Simulation summary

We ran LAK on r²SCAN geometries on I-doped cubic ZnS (F-43m) with 6.25% of the S sites substituted (1.6×10²¹ cm⁻³) (neutral dopants in a periodic supercell, undoped r2SCAN lattice parameters, without SOC) (remark: the same calculation in HSE06 missed its lab check) and found that its band-filling shift of the absorption edge for as many electrons in the rigid bands of the dopant-free host is 1.226 eV, its rigid-band conductivity effective mass of the pure host at the same free-electron density is 0.516 m0 and its rigid-band unscreened plasma energy of the pristine host at equal electron density is 2.07 eV. When Ia-3 In2O3 with 4.8×10²⁰ Ti atoms/cm³ occupying 1.56% of the In positions (periodic supercell, dopant charge state q = 0, site next to 6 O, undoped r2SCAN cell parameters, site point group 2, SOC not included) is calculated with r²SCAN (remark: the same calculation in HSE06 missed its lab check; another form is close in energy, and other methods may prefer it), the band-filling shift of the absorption edge for as many electrons in the rigid bands of the dopant-free host is 0.854 eV, the rigid-band conductivity effective mass of the pure host at the same free-electron density is 0.329 m0 and the rigid-band unscreened plasma energy of the pristine host at equal electron density is 1.41 eV. We ran TASK on r²SCAN geometries on Sb-doped Zn2SnO4 (P4122), 25% Sb_Sn, 3.1×10²¹ cm⁻³ (neutral dopants in a periodic supercell, undoped r2SCAN lattice parameters, without SOC) (remark: the same calculation in HSE06 missed its lab check) and found that its band-filling shift of the absorption edge for as many electrons in the rigid bands of the dopant-free host is 1.800 eV, its rigid-band conductivity effective mass of the pure host at the same free-electron density is 0.619 m0 and its rigid-band unscreened plasma energy of the pristine host at equal electron density is 2.62 eV. We ran TASK on r²SCAN geometries on F-43m InSb containing 9.0×10²⁰ cm⁻³ of Si_In defects (6.25% of In sites) (periodic doping, neutral charge state, lattice vectors held at pristine r2SCAN+rVV10 values, SOC off) (remark: the same calculation in HSE06 missed its lab check; the sampled k-points may miss some valleys) and found that its absorption-edge blueshift for the pristine host with as many added electrons and a uniform compensating background is 1.194 eV, its electron optical effective mass (undoped host, same electron concentration, jellium background) is 0.213 m0 and its unscreened ωp of the jellium-compensated pristine host at equal electron concentration is 2.41 eV. When GaAlAs2 (P-4m2) with Zn on 12.5% of the Al sites (1.4×10²¹ cm⁻³) (ordered alloy, periodic array of neutral dopants, at the undoped r2SCAN lattice, no spin-orbit coupling) is calculated with r²SCAN (remark: the same calculation in HSE06 missed its lab check), the Burstein–Moss shift ΔEBM (undoped host, rigid bands, same hole concentration) is 0.392 eV, the optical mass m_opt of the pristine host in the rigid-band approximation (RBA) at equivalent hole doping is 0.510 m0 and the bare plasma energy for the same number of holes in the rigid bands of the undoped host is 1.92 eV. When hexagonal InN (P63mc) with Si substituting for 6.25% of the In atoms (2.0×10²¹ cm⁻³) (neutral dopants in a periodic supercell, undoped r2SCAN lattice parameters, without SOC) is calculated with r²SCAN (remark: the same calculation in HSE06 missed its lab check), the absorption-edge blueshift for the pristine host with as many added electrons and a uniform compensating background is 2.300 eV, the electron optical effective mass (undoped host, same electron concentration, jellium background) is 0.577 m0 and the unscreened ωp of the jellium-compensated pristine host at equal electron concentration is 2.19 eV. We ran r²SCAN on ZnSe (F-43m) with 6.25% of the Se atoms replaced by As (1.4×10²¹ cm⁻³) (neutral dopants in a periodic supercell, undoped r2SCAN lattice parameters, without SOC) (remark: the same calculation in HSE06 missed its lab check) and found that its Burstein–Moss shift ΔEBM (undoped host, rigid bands, same hole concentration) is 0.428 eV, its optical mass m_opt of the pristine host in the rigid-band approximation (RBA) at equivalent hole doping is 0.717 m0 and its bare plasma energy for the same number of holes in the rigid bands of the undoped host is 1.63 eV. When InGaZnO4 in the R3m structure with 11.1% La occupancy of the Zn positions (dopant density 1.4×10²¹ cm⁻³) (ordered uncharged dopants in a crystal with separate gallium and zinc layers, r2SCAN-optimized lattice of the undoped material, spin-orbit effects ignored) is calculated with TASK on r²SCAN geometries (remark: the same calculation in HSE06 missed its lab check), the band-filling shift of the absorption edge for as many electrons in the rigid bands of the dopant-free host is 1.265 eV, the rigid-band conductivity effective mass of the pure host at the same free-electron density is 0.476 m0 and the rigid-band unscreened plasma energy of the pristine host at equal electron density is 1.99 eV.